Calculated properties

Task: estimate the r2SCAN+rVV10 result for Sn-doped SrTiO3 perovskite (1 Sn replacing Ti per 8 f.u.) (fully optimized at 0 GPa) (remark: not checked against measurements).
Answer: ΔE vs. 0.875 SrTiO3 (perovskite) + 0.125 SrSnO3 (perovskite) 20.2 meV per formula unit